With r²SCAN, we obtain for La2ZnNiO6 [R-3] a formation energy of -2.55 eV/atom.